Simulation summary

At the PBEsol+D3 level, a neutral Cd vacancy in a sheet of CdBiO2Cl (20-atom cell) shows an electron affinity of 5.9 eV.
According to HSE06 hybrid DFT, a neutral S-site vacancy (site 2 of 3) in a sheet of ZrSSe (24-atom supercell) (remark: doubtful: the k-mesh, or the interpolation on it, may be too coarse) has an ionization potential of 5.1 eV.
According to WC, a sheet of ScSbSeTe2 has an electron affinity of 4.7 eV.
At the revPBE level, substitutional Bi on the Ge site (site 1 of 2) in HfZrGe2O8 in No. 82 (1/4 substitution) shows a theoretical widest gap near the Fermi level of 2.232 eV and a theoretical gap between filled and empty levels of 0.000 eV.
According to rSCAN, substitutional Ag on the Li site in LiPdAl2 in No. 225 (1/8 substitution) has a density of states within about 0.4 eV of the Fermi level of 0.204 states/eV per atom.
At the DFT (PBEsol) level, the (001) surface plane of FeB-type MnB in No. 62 (8.1 Å thick film) shows a surface energy of 3.6 J/m2.
At the DFT (PBEsol) level, the (001) surface plane of K2MnF4 in No. 139 (13.1 Å thick film) shows a mean distance to the nearest neighbour of 2.253 Å, a distance between the film's outermost nuclei of 10.72 Å and a shortest distance between two atoms of 2.069 Å.
At the DFT (PBE) level, the (001) surface plane of MnVO4 in No. 14 (9.8 Å thick film) shows a mean distance to the nearest neighbour of 1.812 Å, a distance between the film's outermost nuclei of 8.962 Å and a shortest distance between two atoms of 1.723 Å.
According to DFT (PBEsol), a neutral O-site vacancy (next to 2 Ti) in tetragonal PbTiO3 in No. 99 ((001) biaxial strain ε = +2%, 40-atom cell, relative to the pure elements) has a formation energy of 4.8 eV.
At the r²SCAN+rVV10 level, NbTi3Si2Ge2 in No. 6 shows a density of states within about 0.4 eV of the Fermi level of 0.514 states/eV per atom.
According to r²SCAN+rVV10, the (101) surface of tetragonal BaFe2As2 in I4/mmm (7.6 Å film) (remark: doubtful) has a density of states within about 0.2 eV of the Fermi level of 0.946 states/eV per atom.
At the revPBE+D3(BJ) level, substitutional C on the N site in In2NP in No. 156 (1/9 substitution) shows a substitution energy of 1.9 eV.
According to PBE0@PBE, a neutral Sn antisite on the Hf site (8-fold site) in Hf2SnSiO8 in No. 119 (24-atom supercell) has a theoretical widest gap near the Fermi level of 4.830 eV and a theoretical gap between filled and empty levels of 4.830 eV.
At the r²SCAN+rVV10 level, LaBiO2I2 in No. 99 (remark: without LO-TO splitting) shows a highest zone-center phonon of 453 cm-1.
According to rVV10, VCrP2Se8 in No. 5 has a magnetic moment of 0.4 μB/atom.
According to PW91, Na2Zn2CSe in P4mm has a hole mass (harmonic mean over directions) of 0.779 m_e.